First-principles data

4H-SiC (P63mc), Mg on Si's site next to P on C's site, 4H polytype, charge +1, nearly C3v symmetry, atom: the defect's Mg, with 4 C and 1 P as neighbours / DFT-r2SCAN (remark: the ground state's spin is unsure) / ωE (stiffest axis, all other atoms clamped) 393 1/cm / single-atom vibrational frequency along the axis of intermediate stiffness with all other atoms frozen 370 1/cm / lowest principal Einstein frequency of the atom with the rest of the lattice held fixed 360 1/cm